Computed values

Ag4TeSeS6 (P1) by LDA (remark: doubtful: it includes the strain energy of another functional's geometry) → alloy formation enthalpy from the Cc parent compounds Ag2TeS3 and Ag2SeS3 3.252 meV atom⁻¹